Calculations on Cu2CeSi2 [I4/mmm, #139] with r²SCAN yield a mean net atomic charge of Ce from Bader analysis of 1.49 e, a mean net atomic charge of Cu from Bader analysis of -0.28 e and a mean net atomic charge of Si from Bader analysis of -0.47 e.

With r²SCAN, we obtain for ordered Zr0.75Ti0.25N [Pm-3m, #221] a mean net atomic charge of Zr from Bader analysis of 2.04 e, a mean net atomic charge of Ti from Bader analysis of 1.70 e and a mean net atomic charge of N from Bader analysis of -1.95 e.

Calculations on BaMg5 [P6/mmm] with r²SCAN yield a mean net atomic charge of Ba from Bader analysis of 1.05 e and a mean net atomic charge of Mg from Bader analysis of -0.21 e.

With r²SCAN+U+rVV10, we obtain for Ni(H2PO4)2·2H2O [P2_1/c, #14] a mean net atomic charge of Ni from Bader analysis of 1.45 e, a mean net atomic charge of H from Bader analysis of 0.66 e, a mean net atomic charge of P from Bader analysis of 3.88 e and a mean net atomic charge of O from Bader analysis of -1.45 e.

With r²SCAN+rVV10, we obtain for C10H12N2O6SZn [C2/c, #15] a mean net atomic charge of N from Bader analysis of -1.34 e, a mean net atomic charge of H from Bader analysis of 0.28 e, a mean net atomic charge of Zn from Bader analysis of 1.40 e, a mean net atomic charge of C from Bader analysis of 0.21 e, a mean net atomic charge of O from Bader analysis of -1.37 e and a mean net atomic charge of S from Bader analysis of 4.06 e.

Calculations on CuNi4Fe5 [P-1, #2] with r²SCAN yield a mean net atomic charge of Fe from Bader analysis of 0.28 e, a mean net atomic charge of Ni from Bader analysis of -0.32 e and a mean net atomic charge of Cu from Bader analysis of -0.16 e.

Calculations on Al3NiNb3Ge2 [P-62m, #189] with r²SCAN yield a mean net atomic charge of Nb from Bader analysis of 0.77 e, a mean net atomic charge of Ni from Bader analysis of -3.01 e, a mean net atomic charge of Al from Bader analysis of 1.59 e and a mean net atomic charge of Ge from Bader analysis of -2.03 e.

With r²SCAN+U+rVV10, we obtain for NiLiCl4 [P-1, #2] a mean net atomic charge of Li from Bader analysis of 0.90 e, a mean net atomic charge of Ni from Bader analysis of 1.16 e and a mean net atomic charge of Cl from Bader analysis of -0.52 e.

Calculations on RhRuZrMg [P4mm, #99] with r²SCAN yield a mean net atomic charge of Mg from Bader analysis of 1.57 e, a mean net atomic charge of Zr from Bader analysis of 1.57 e, a mean net atomic charge of Ru from Bader analysis of -1.59 e and a mean net atomic charge of Rh from Bader analysis of -1.55 e.

With r²SCAN, we obtain for FeZr2Sb [P2_1/m, #11] a mean net atomic charge of Zr from Bader analysis of 1.33 e, a mean net atomic charge of Fe from Bader analysis of -1.25 e and a mean net atomic charge of Sb from Bader analysis of -1.41 e.

With r²SCAN, we obtain for InNiSr [Pnma, #62] a mean net atomic charge of Sr from Bader analysis of 1.27 e, a mean net atomic charge of Ni from Bader analysis of -0.90 e and a mean net atomic charge of In from Bader analysis of -0.37 e.

Calculations on Sn2GaAu [R3m, #160] with r²SCAN yield a mean net atomic charge of Au from Bader analysis of -0.84 e, a mean net atomic charge of Ga from Bader analysis of 0.03 e and a mean net atomic charge of Sn from Bader analysis of 0.40 e.

With r²SCAN, we obtain for Rb2Sr(SeO4)2 [R-3m] a mean net atomic charge of Rb from Bader analysis of 0.89 e, a mean net atomic charge of Sr from Bader analysis of 1.72 e, a mean net atomic charge of Se from Bader analysis of 2.95 e and a mean net atomic charge of O from Bader analysis of -1.18 e.

Calculations on FrBaVSe4 [P21/m] with r²SCAN+rVV10 yield a mean net atomic charge of Fr from Bader analysis of 0.83 e, a mean net atomic charge of Ba from Bader analysis of 1.46 e, a mean net atomic charge of V from Bader analysis of 1.42 e and a mean net atomic charge of Se from Bader analysis of -0.93 e.

Calculations on CaPdTe [P63/mmc] with r²SCAN yield a mean net atomic charge of Ca from Bader analysis of 1.46 e, a mean net atomic charge of Pd from Bader analysis of -0.66 e and a mean net atomic charge of Te from Bader analysis of -0.80 e.

Calculations on arsenic pentafluoride [P6_3/mmc, #194] with r²SCAN+rVV10 yield a mean net atomic charge of As from Bader analysis of 3.21 e and a mean net atomic charge of F from Bader analysis of -0.64 e.